Q: What does a collision-limit estimate on ωB97M(2)//PBE0-D3(BJ) with Lindemann falloff give for the gas-phase reaction Ru(Me-amd)2(CO)2 → Ru(Me-amd)(CO)2 + Me-amd (Me-amd: N,N'-dimethylacetamidinate) (remark: not checked against measurements)?
A: The log10 of the upper limit to the rate constant in s⁻¹ at 300 °C in 100 Pa of N2 is -8.6.